{"formula": "trigonal In2AlAsSb2", "sg": "P3m1, no. 156", "case": "at 2 GPa", "xc": "GGA-PBEsol", "lowest optical-branch frequency at the BZ center (negative for an imaginary mode) [1/cm]": 26.28}
{"formula": "cubic Cs3AlF6", "sg": "Fm-3m", "case": "-1% uniaxial strain along [111]", "xc": "r²SCAN", "lowest optical-branch frequency at the BZ center (negative for an imaginary mode) [1/cm]": -38.28, "average high-frequency dielectric constant": 2.210, "n_avg (long-wavelength limit, mean over directions)": 1.487, "signed birefringence (n_ε − n_ω)": 0.001}
{"formula": "Pb2BiNbO6", "sg": "Pmm2", "xc": "rev-vdW-DF2", "lowest optical-branch frequency at the BZ center (negative for an imaginary mode) [1/cm]": -129.1}
{"formula": "orthorhombic ThTiB4", "sg": "Cmmm, no. 65", "case": "in the unit cell of ThVB4", "xc": "r²SCAN", "lowest optical-branch frequency at the BZ center (negative for an imaginary mode) [1/cm]": 135.3}
{"formula": "wurtzite aluminum arsenide", "case": "uniaxially strained by -0.75% along [1-100]", "xc": "CHGNet 0.3.0 (machine-learned potential)", "lowest optical-branch frequency at the BZ center (negative for an imaginary mode) [1/cm]": 61.85}
{"formula": "trigonal Ga2InSb3", "sg": "P3m1, no. 156", "xc": "PET-MAD-S 1.6 (machine-learned potential)", "lowest optical-branch frequency at the BZ center (negative for an imaginary mode) [1/cm]": 36.77}
{"formula": "HfZrGeO6", "sg": "P3m1", "xc": "GGA-PBE", "lowest optical-branch frequency at the BZ center (negative for an imaginary mode) [1/cm]": 36.28, "average high-frequency dielectric constant": 6.138, "n_avg (long-wavelength limit, mean over directions)": 2.478, "signed birefringence (n_ε − n_ω)": -0.061}
{"formula": "tetragonal ordered Cs0.5Na0.5F", "sg": "P4/mmm, no. 123", "xc": "PET-MAD-S 1.6 (machine-learned potential)", "lowest optical-branch frequency at the BZ center (negative for an imaginary mode) [1/cm]": -166.7}
{"formula": "orthorhombic ordered AlP0.4As0.6", "sg": "Imm2, no. 44", "xc": "PET-MAD-S 1.6+D3(BJ) (machine-learned potential)", "lowest optical-branch frequency at the BZ center (negative for an imaginary mode) [1/cm]": 79.94}
{"formula": "Pt2Si", "sg": "I4/mmm", "case": "+1.2% uniaxial strain along [100]", "xc": "CHGNet 0.3.0 (machine-learned potential)", "lowest optical-branch frequency at the BZ center (negative for an imaginary mode) [1/cm]": 80.85}
{"formula": "trigonal InAl2P3", "sg": "P3m1, no. 156", "case": "at 2 GPa", "xc": "GGA-PBE", "lowest optical-branch frequency at the BZ center (negative for an imaginary mode) [1/cm]": 63.52, "average high-frequency dielectric constant": 8.826}
{"formula": "cubic Mg3NH3", "sg": "Pm-3m, no. 221", "xc": "PET-OMat-S (machine-learned potential)", "lowest optical-branch frequency at the BZ center (negative for an imaginary mode) [1/cm]": 178.3}
{"formula": "wurtzite ZnS", "sg": "P63mc", "case": "+1.6% uniaxial strain along [11-20]", "xc": "GGA-PBEsol", "lowest optical-branch frequency at the BZ center (negative for an imaginary mode) [1/cm]": 68.30}
{"formula": "trigonal SbBP2", "sg": "P3m1, no. 156", "xc": "PET-OMat-S (machine-learned potential)", "lowest optical-branch frequency at the BZ center (negative for an imaginary mode) [1/cm]": 76.61}
{"formula": "trigonal BeZnSe2", "sg": "P3m1, no. 156", "case": "under +1.5% shear between [0001] and [11-20]", "xc": "PET-OMat-S+D3(BJ) (machine-learned potential)", "lowest optical-branch frequency at the BZ center (negative for an imaginary mode) [1/cm]": 70.15}
{"formula": "cubic ordered Si0.5Sn0.5", "sg": "Fm-3m, no. 225", "case": "-0.75% (001) biaxial strain", "xc": "GGA-PBE", "lowest optical-branch frequency at the BZ center (negative for an imaginary mode) [1/cm]": 177.4}